Computed values

learned potential, on a structure that it relaxed and DFT didn't run on Ga4O7Sr (100) surface (No. 15) finished: adsorption energy of F by a learned potential, on a structure that it relaxed and DFT didn't = 1.17 eV